First-principles data

compound & functional & remark & result \\
\hline
BaTiO3/SrHf0.25Sn0.75O3 interface, coherently strained to (001)-oriented BaTiO3 & a dielectric-dependent hybrid + SOC & - & valence band offset (first layer relative to the second layer) 0.959 eV; calculated band gap E_g of the first layer 3.187 eV; calculated band gap E_g of the second layer 5.518 eV \\
P42/mnm SnO2(100) on P-4m2 InGaP2(100) [zincblende (110)] & r²SCAN+rVV10 & - & work per unit area to separate the interface into two free surfaces 1.17 J/m2; shortest nearest-neighbour distance across the interface 1.67 Å; interface dipole 0.36 eV \\
B1 LaBi (100)/trigonal Si3N4 (10-10) contact & r²SCAN+rVV10 with HSE06 band edges & this method failed a lab check: a barrier's change between two metals on one substrate & E_c − E_F at the interface 3.70 eV; E_F − E_v at the interface 2.44 eV \\
Fm-3m Ir2P(100) on P42/mnm V8N(100) & r²SCAN+rVV10 & - & work per unit area to separate the interface into two free surfaces 6.79 J/m2; shortest nearest-neighbour distance across the interface 2.34 Å; work function of the film minus that of the substrate 0.25 eV \\
cubic TiN (100)/rhombohedral InSe (0001) & r²SCAN+rVV10 & this method failed a lab check: work of separation & work per unit area to separate the interface into two free surfaces 0.52 J/m2 \\
orthorhombic Sr3Sn2O7 (100)/tetragonal Cu2ZnSnSe4 (100) & r²SCAN+rVV10 & - & work per unit area to separate the interface into two free surfaces 0.39 J/m2; shortest nearest-neighbour distance across the interface 1.98 Å; interface dipole -2.16 eV \\
Ti5Si3 on c-BN(001) & r²SCAN with HSE06 band edges & this method failed its lab check & E_c − E_F at the interface 2.86 eV; E_F − E_v at the interface 2.92 eV \\
cubic AuZn (110)/tetragonal AgInSe2 (101) & r²SCAN+rVV10 & this method failed a lab check: work of separation & work per unit area to separate the interface into two free surfaces 0.97 J/m2 \\
crystalline Ru on amorphous ZrO2 with 7 O/nm² between them & r²SCAN with HSE06 band edges & a learned potential made the glass; doubtful & E_F − E_v at the interface 2.519 eV \\
rhombohedral GeSb2Te4 (0001)/monoclinic V2O5 (001) & r²SCAN+rVV10 with HSE06 band edges & - & valence band offset (film relative to the substrate) 2.48 eV \\
cubic RuAl (110)/hexagonal MoSe2 (0001) contact & r²SCAN+rVV10 with HSE06 band edges & this method failed a lab check: a barrier's change between two metals on one substrate & E_c − E_F at the interface 0.58 eV; E_F − E_v at the interface 0.82 eV \\
InP/SiO2 interface & r²SCAN with hybrid band edges & a learned potential made the glass; this method failed its lab check & electron injection barrier 4.368 eV; hole injection barrier 4.132 eV \\
cubic MgAu (100)/tetragonal AgTcO4 (001) & r²SCAN+rVV10 & this method failed a lab check: work of separation & work per unit area to separate the interface into two free surfaces 2.37 J/m2 \\
bct In (110)/yellow TlI (111) & r²SCAN+rVV10 & - & shortest nearest-neighbour distance across the interface 3.52 Å; interface dipole -0.11 eV \\
HfO2–crystalline AlCr interface, with 2 O/nm² at the interface & DFT-r2SCAN & a learned potential made the glass & electrode work function (WF) after interface cleavage 4.535 eV; ideal work of separation with unrelaxed surfaces 2.930 J/m2 \\
Pm-3m ScAl3(100) on Fm-3m Mg2Sn(111) & r²SCAN+rVV10 with HSE06 band edges & this method failed a lab check: a barrier's change between two metals on one substrate & E_c − E_F at the interface 0.04 eV; E_F − E_v at the interface 0.00 eV \\